Computed values

Task: estimate the RPBE result for a (0 0 1) slab of FeSi-type ruthenium monosilicide (P213) (9.5 Å film) (remark: doubtful: it includes the strain energy of another functional's geometry).
Answer: γ_surf 1.97 J m-2

Task: estimate the PBE result for a (0 1 0) slab of Nb6AsP5 (Imm2) (10.0 Å film) (remark: doubtful: it includes the strain energy of another functional's geometry).
Answer: γ_surf 2.64 J m-2

Q: What does PBEsol give for a (0 0 1) slab of diiron carbide (Pnnm) (4.2 Å film)?
A: The γ_surf is 3.00 J m-2.

Task: estimate the r²SCAN+SOC result for a (1 1 0) slab of B2 LiHg (11.5 Å film) (remark: doubtful: it includes the strain energy of another functional's geometry).
Answer: γ_surf 0.59 J m-2

Q: What does PBEsol give for a (0 0 1) slab of tetragonal lanthanum dicarbide (I4/mmm) (6.5 Å film)?
A: The γ_surf is 0.88 J m-2.

Q: What does PET-OMAD-S (machine-learned potential) give for a (0 1 0) slab of GaAl2P3 (Imm2) (5.8 Å film)?
A: The γ_surf is 1.09 J m-2.

Task: estimate the PBE result for a (10-10) slab of cobalt aluminide (R-3m) (4.6 Å film) (remark: doubtful: it includes the strain energy of another functional's geometry).
Answer: γ_surf 1.73 J m-2

Task: estimate the PBE result for a (11-20) slab of CdNiO2 (P3m1) (4.9 Å film) (remark: doubtful: it includes the strain energy of another functional's geometry).
Answer: γ_surf 0.66 J m-2

Q: What does r²SCAN give for a (1 1 0) slab of SnHfO4 (I41md) (4.8 Å film)?
A: The γ_surf is 1.49 J m-2.

Q: What does PET-OMat-S (machine-learned potential) give for the (010) surface of TiPtCuAl3 (Amm2) (3.7 Å film)?
A: The γ_surf is 1.57 J m-2.

Task: estimate the r²SCAN result for a (0001) slab of alpha-quartz silica (P3221) (9.1 Å film).
Answer: γ_surf 2.57 J m-2
In experiments on SiO2 (quartz, P3121), the mean surface energy is 0.78 J/m² (powder).

Task: estimate the MACE-MPA-0 (machine-learned potential) result for a (1 0 0) slab of ordered Mg0.6Zn0.4O (C2/m) (8.7 Å film).
Answer: γ_surf 2.25 J m-2

Task: estimate the PBEsol result for a (1 1 0) slab of CoPt2Ni (Pmmm) (6.4 Å film).
Answer: γ_surf 2.08 J m-2

Task: estimate the r²SCAN result for the (001) surface of B-Ta2O5 (C2/c) (5.4 Å film).
Answer: γ_surf 1.74 J m-2

Q: What does revPBE give for a (0 0 1) slab of CrB-type ZrNi (6.1 Å film) (remark: doubtful: it includes the strain energy of another functional's geometry)?
A: The γ_surf is 2.04 J m-2.

Task: estimate the PBE result for a (1 1 1) slab of gold (14.1 Å film) (remark: doubtful: it includes the strain energy of another functional's geometry).
Answer: γ_surf 0.67 J m-2
In experiments on Au (Fm-3m), the mean surface energy is 1.35 J/m².

Q: What does WC give for a (1 1 0) slab of B11 TiAg (P4/nmm) (8.1 Å film) (remark: doubtful: it includes the strain energy of another functional's geometry)?
A: The γ_surf is 1.83 J m-2.

Q: What does WC give for a (1 1 0) slab of aluminum arsenide (10.0 Å film) (remark: doubtful: it includes the strain energy of another functional's geometry)?
A: The γ_surf is 0.85 J m-2.

Task: estimate the PBEsol result for a (11-20) slab of AuAlTe2 (P3m1) (8.8 Å film).
Answer: γ_surf -0.02 J m-2

Q: What does PBE+rVV10L give for the (11-20) surface of AuAg (R-3m) (7.3 Å film) (remark: doubtful: it includes the strain energy of another functional's geometry)?
A: The γ_surf is 1.23 J m-2.

Q: What does PBEsol give for a (0 1 0) slab of PtNiGe2 (P21/m) (3.6 Å film)?
A: The γ_surf is 1.21 J m-2.

Task: estimate the r²SCAN+rVV10 result for a (1 0 0) slab of InGa2Sb3 (I-4m2) (8.8 Å film) (remark: doubtful: it includes the strain energy of another functional's geometry).
Answer: γ_surf 0.61 J m-2

Task: estimate the PBEsol+D3 result for a (0001) slab of beta-silicon nitride (7.3 Å film) (remark: doubtful: it includes the strain energy of another functional's geometry).
Answer: γ_surf 3.20 J m-2
When Si3N4 (phase not stated) is measured, the mean surface energy is 1.8 J/m² (clean powder surface).

Task: estimate the PBE result for the (11-20) surface of Pb4SnSe5 (R-3m) (4.4 Å film).
Answer: γ_surf 0.17 J m-2

Task: estimate the PBE result for the (110) surface of B2 MgAu (Pm-3m) (4.6 Å film) (remark: doubtful: it includes the strain energy of another functional's geometry).
Answer: γ_surf 0.77 J m-2

Q: What does PBEsol give for a (1 0 0) slab of Ga3Al2PSb4 (Imm2) (4.2 Å film)?
A: The γ_surf is 0.53 J m-2.

Task: estimate the PET-OMAD-S (machine-learned potential) result for a (0001) slab of Cu2Al3 (P-3m1) (10.1 Å film).
Answer: γ_surf 1.20 J m-2

Task: estimate the MACE-MPA-0 (machine-learned potential) result for a (10-10) slab of Cu2InAlO4 (P-3m1) (8.0 Å film).
Answer: γ_surf 0.52 J m-2

Task: estimate the PET-OMAD-S (machine-learned potential) result for a (11-20) slab of TaCrC2 (P-6m2) (5.4 Å film).
Answer: γ_surf 2.15 J m-2

Task: estimate the PBE result for a (11-20) slab of BaHfN2 (R3m) (9.1 Å film) (remark: doubtful: it includes the strain energy of another functional's geometry).
Answer: γ_surf 0.57 J m-2

Task: estimate the MACE-MPA-0 (machine-learned potential) result for a (1 0 0) slab of ordered Hf0.5Ti0.5O2 (C2/m) (15.0 Å film).
Answer: γ_surf 1.09 J m-2

Task: estimate the PBE result for the (11-20) surface of In2CN (R-3m) (10.0 Å film).
Answer: γ_surf 1.18 J m-2